formula & system & functional & remark & result \\
\hline
a-Ga-Zn-O (cation ratio Ga:Zn = 1:1) & Ga atom (bonded to 4 O; 3.28 Å from the defect) at interstitial H (charge -1; as H on metal; nearest metals Zn at 1.6 Å, Zn at 1.8 Å, Ga at 2.9 Å, Zn at 3.2 Å and Zn at 3.3 Å) & r²SCAN & such values missed their lab check; a learned potential made the glass; usually not the lowest form at this charge; the sign means little, as η is near 1 & nuclear quadrupole coupling constant C_Q of ⁷¹Ga 14.0 MHz; η (EFG) 0.98 \\
a-In-Ga-O (cation ratio In:Ga = 1:5) & Ga atom (bonded to 4 O; 3.70 Å from the defect) at an O vacancy (charge 0; the missing O was bonded to 3 Ga; nearest metals Ga at 1.5 Å, Ga at 1.8 Å, Ga at 2.4 Å, Ga at 2.9 Å and In at 3.6 Å) & HSE06 on r2SCAN geometries & such values missed their lab check; a learned potential made the glass & nuclear quadrupole coupling constant C_Q of ⁷¹Ga 14.0 MHz \\
amorphous Ga-Zn oxide (Ga:Zn = 2:1) & Ga atom (bonded to 5 O; 3.51 Å from the defect) at an O vacancy holding one H (charge -1; as H on metal; the missing O was bonded to 2 Ga and 1 Zn; nearest metals Ga at 1.6 Å, Zn at 1.8 Å, Ga at 3.1 Å, Zn at 3.4 Å and Ga at 3.5 Å) & r²SCAN & such values missed their lab check; a learned potential made the glass; metals trap two of the electrons & nuclear quadrupole coupling constant C_Q of ⁷¹Ga -14.8 MHz; η (EFG) 0.82 \\
a-Ga$_{2}$O$_{3}$ & Ga atom (bonded to 4 O at 1.82 to 1.89 Å), quenched, defect-free, sample ID 6 & HSE06 on r2SCAN geometries & such values missed their lab check; a learned potential made the glass & nuclear quadrupole coupling constant C_Q of ⁷¹Ga 15.1 MHz \\
amorphous In-Ga-Zn-O (In:Ga:Zn = 1:2:1) & Ga atom (bonded to 4 O; 3.28 Å from the defect) at interstitial H (charge -1; as a hydroxyl; nearest metals In at 2.7 Å, In at 2.9 Å, Ga at 3.1 Å, Ga at 3.2 Å and In at 3.2 Å) & HSE06 on r2SCAN geometries & such values missed their lab check; a learned potential made the glass; metals trap two of the electrons, and in HSE06 such forms are almost never as stable as charge +1; includes a lasting rearrangement of the glass & nuclear quadrupole coupling constant C_Q of ⁷¹Ga 5.5 MHz \\
amorphous In-Ga-Zn oxide (In:Ga:Zn = 3:1:2) & Ga atom (bonded to 4 O; 3.66 Å from the defect) at an O vacancy holding one H (charge +1; as H on metal; the missing O was bonded to 1 In and 2 Zn; nearest metals Zn at 1.9 Å, Zn at 2.0 Å, In at 2.1 Å, In at 3.3 Å and Ga at 3.4 Å) & r²SCAN & such values missed their lab check; a learned potential made the glass & nuclear quadrupole coupling constant C_Q of ⁷¹Ga -10.2 MHz; η (EFG) 0.86 \\
a-In-Ga-O (cation ratio In:Ga = 1:2) & Ga atom (bonded to 4 O; 2.51 Å from the defect) at interstitial H (charge -1; as a hydroxyl; nearest metals Ga at 2.5 Å, In at 2.7 Å, Ga at 2.8 Å, Ga at 3.0 Å and In at 3.1 Å) & LAK on r2SCAN geometries & such values missed their lab check; a learned potential made the glass; metals trap two of the electrons, and in HSE06 such forms are almost never as stable as charge +1; the sign means little, as η is near 1 & nuclear quadrupole coupling constant C_Q of ⁷¹Ga -8.2 MHz \\
a-Ga-Zn-O (cation ratio Ga:Zn = 1:2) & Ga atom (bonded to 4 O; 2.75 Å from the defect) at an O vacancy with one H 3.9 Å away (charge -1; as H on metal; the missing O was bonded to 4 Zn; the metals nearest to the vacant site are Zn at 1.6 Å, Zn at 1.8 Å, Zn at 1.9 Å, Zn at 2.1 Å and Zn at 2.9 Å) & HSE06 on r2SCAN geometries & such values missed their lab check; a learned potential made the glass; it may ionize in a larger cell; metals trap two of the electrons, and in HSE06 such forms are almost never as stable as charge +1 & nuclear quadrupole coupling constant C_Q of ⁷¹Ga 11.4 MHz \\
low-density amorphous InGaZnO$_{4}$ (5.24 g/cm³) & Ga atom (bonded to 4 O; 3.69 Å from the defect) at interstitial H (charge +1; as a hydroxyl; nearest metals Zn at 2.5 Å, Zn at 2.6 Å, Ga at 3.3 Å, Zn at 3.4 Å and In at 3.4 Å) & HSE06 on r2SCAN geometries & such values missed their lab check; a learned potential made the glass; includes a lasting rearrangement of the glass & nuclear quadrupole coupling constant C_Q of ⁷¹Ga -31.6 MHz \\
a-Ga-Zn-O (cation ratio Ga:Zn = 5:1) & Ga atom (bonded to 4 O; 3.74 Å from the defect) at an O vacancy (charge 0; the missing O was bonded to 3 Ga and 1 Zn; nearest metals Ga at 1.4 Å, Ga at 1.8 Å, Zn at 2.6 Å, Ga at 2.8 Å and Ga at 3.5 Å) & r²SCAN & such values missed their lab check; a learned potential made the glass; includes a lasting rearrangement of the glass & nuclear quadrupole coupling constant C_Q of ⁷¹Ga -22.0 MHz; η (EFG) 0.17 \\
amorphous In-Ga-Zn-O (In:Ga:Zn = 2:1:2) & Ga atom (bonded to 4 O; 3.55 Å from the defect) (the higher in coupling of 2 such) at an O vacancy with one H 2.2 Å away (charge -1; as H on metal; the missing O was bonded to 2 In and 1 Zn; the metals nearest to the vacant site are Zn at 1.7 Å, In at 2.0 Å, In at 2.4 Å, Zn at 2.9 Å and Ga at 3.5 Å) & r²SCAN & such values missed their lab check; a learned potential made the glass; metals trap two of the electrons, and in HSE06 such forms are almost never as stable as charge +1 & nuclear quadrupole coupling constant C_Q of ⁷¹Ga 21.6 MHz; η (EFG) 0.36 \\
a-Ga-Zn-O (cation ratio Ga:Zn = 1:5) & Ga atom (bonded to 4 O at 1.79 to 1.88 Å) (the higher in coupling of 2 such), quenched, defect-free, sample ID 5 & r²SCAN & such values missed their lab check; a learned potential made the glass & nuclear quadrupole coupling constant C_Q of ⁷¹Ga 16.3 MHz; η (EFG) 0.74 \\
amorphous In-Ga-Zn-O (In:Ga:Zn = 1:1:2) & Ga atom (bonded to 4 O; 3.87 Å from the defect) at interstitial H (charge -1; as a hydroxyl; nearest metals Ga at 2.3 Å, Zn at 2.4 Å, In at 3.0 Å, Ga at 3.1 Å and In at 3.1 Å) & LAK on r2SCAN geometries & such values missed their lab check; a learned potential made the glass; it may ionize in a larger cell; metals trap two of the electrons, and in HSE06 such forms are almost never as stable as charge +1 & nuclear quadrupole coupling constant C_Q of ⁷¹Ga 8.8 MHz \\
amorphous In-Ga-Zn oxide (In:Ga:Zn = 2:1:1) & Ga atom (bonded to 4 O; 3.73 Å from the defect) at an O vacancy holding one H (charge -1; as H on metal; the missing O was bonded to 1 In, 1 Ga and 1 Zn; nearest metals Ga at 1.5 Å, In at 1.8 Å, Zn at 2.1 Å, In at 3.6 Å and In at 3.6 Å) & LAK on r2SCAN geometries & such values missed their lab check; a learned potential made the glass; it may ionize in a larger cell; metals trap two of the electrons, and in HSE06 such forms are almost never as stable as charge +1 & nuclear quadrupole coupling constant C_Q of ⁷¹Ga -16.2 MHz \\
amorphous In-Ga-Zn-O (In:Ga:Zn = 1:4:1) & Ga atom (bonded to 4 O; 3.41 Å from the defect) at an O vacancy (charge 0; the missing O was bonded to 1 In and 2 Ga; nearest metals In at 1.2 Å, Ga at 1.6 Å, Ga at 3.2 Å, Ga at 3.3 Å and Ga at 3.4 Å) & LAK on r2SCAN geometries & such values missed their lab check; a learned potential made the glass; includes a lasting rearrangement of the glass & nuclear quadrupole coupling constant C_Q of ⁷¹Ga -16.6 MHz \\
amorphous In-Ga-Zn-O (In:Ga:Zn = 3:2:1) & Ga atom (bonded to 4 O; 3.95 Å from the defect) at an O vacancy (charge +2; the missing O was bonded to 1 In, 1 Ga and 2 Zn; nearest metals In at 2.2 Å, Zn at 2.3 Å, Ga at 2.5 Å, Zn at 2.6 Å and In at 3.6 Å) & HSE06 on r2SCAN geometries & such values missed their lab check; a learned potential made the glass; includes a lasting rearrangement of the glass & nuclear quadrupole coupling constant C_Q of ⁷¹Ga 13.2 MHz \\
amorphous In-Ga-Zn oxide (In:Ga:Zn = 3:1:1) & Ga atom (bonded to 4 O; 3.90 Å from the defect) at an O vacancy holding one H (charge +1; as H on metal; the missing O was bonded to 4 In; nearest metals In at 2.1 Å, In at 2.2 Å, In at 2.6 Å, In at 2.6 Å and In at 3.7 Å) & r²SCAN & such values missed their lab check; a learned potential made the glass; the sign means little, as η is near 1 & nuclear quadrupole coupling constant C_Q of ⁷¹Ga -24.9 MHz; η (EFG) 0.91 \\
amorphous In-Ga-Zn-O (In:Ga:Zn = 2:1:3) & Ga atom (bonded to 5 O at 1.86 to 2.25 Å), quenched, defect-free, sample ID 4 & r²SCAN & such values missed their lab check; a learned potential made the glass & nuclear quadrupole coupling constant C_Q of ⁷¹Ga -12.0 MHz; η (EFG) 0.57 \\
amorphous In-Ga oxide (In:Ga = 1:1) & Ga atom (neighbours O at 1.86, 1.88, 1.89, 1.97 and 1.98 Å; nearest metal Ga at 2.88 Å; 3.97 Å from the defect) at an O vacancy (charge +2; the missing O was bonded to 2 In and 1 Ga; nearest metals In at 2.1 Å, In at 2.7 Å, Ga at 3.0 Å, Ga at 3.0 Å and Ga at 3.2 Å) & HSE06 on r2SCAN geometries & such values missed their lab check; a learned potential made the glass; includes a lasting rearrangement of the glass & nuclear quadrupole coupling constant C_Q of ⁷¹Ga 11.6 MHz; η (EFG) 0.85 \\
amorphous In-Ga-Zn oxide (In:Ga:Zn = 2:3:1) & Ga atom (bonded to 4 O at 1.84 to 1.93 Å), defect-free, quenched sample 6 & r²SCAN & such values missed their lab check; a learned potential made the glass & nuclear quadrupole coupling constant C_Q of ⁷¹Ga 25.2 MHz; η (EFG) 0.51 \\
amorphous In-Ga-Zn-O (In:Ga:Zn = 1:1:4) & Ga atom (with a share of the trapped electrons; neighbours O at 1.89, 1.91 and 1.94 Å; nearest metal Zn at 2.56 Å; 1.51 Å from the defect) at an O vacancy with one H 2.1 Å away (charge -1; as H on metal; the missing O was bonded to 1 Ga and 2 Zn; the metals nearest to the vacant site are Ga at 1.5 Å, Zn at 1.6 Å, Zn at 1.9 Å, Ga at 3.3 Å and Zn at 3.4 Å) & LAK on r2SCAN geometries & such values missed their lab check; a learned potential made the glass; it may ionize in a larger cell; metals trap two of the electrons, and in HSE06 such forms are almost never as stable as charge +1 & nuclear quadrupole coupling constant C_Q of ⁷¹Ga -18.5 MHz; η (EFG) 0.47 \\